First-principles data

| crystal | space group | functional | bulk modulus [GPa] |
|---|---|---|---|
| CaHfSb₂ | R3m, no. 160 | AM05 | 60 |
| AgHg₂BTe₄ | I4̄, no. 82 | PET-OMat-S (machine-learned potential) | 42 |
| Li₂Ca₂SbBi | P6̄m2, no. 187 | SevenNet-l3i5 (machine-learned potential) | 34 |
| Fe₆AlGe | P4/mmm, no. 123 | MACE-MPA-0 (machine-learned potential) | 167 |
| Ba₃In₂As₄ | C2/m, no. 12 | DFT-PBEsol | 39 |
| ZrAuAl | F-43m | DFT-PBEsol | 128 |
| ZrSn₂ | Cmcm, no. 63 | DFT-PBEsol | 94 |
| BePbSn₂Te₄ | P2/m, no. 10 | DFT-PBEsol | 48 |
| BaSrScSbO₆ | F4̄3m, no. 216 | DFT (LDA) | 169 |
| Cd2HgZnSe4 | I-4 | DFT-PBEsol | 55 |
| Zr₄CuPdAs₆ | I4̄2m, no. 121 | DFT-PBEsol | 128 |
| Zr₂Ti₂PdPt₃Si₄ | Fmm2, no. 42 | PET-OMat-S (machine-learned potential) | 148 |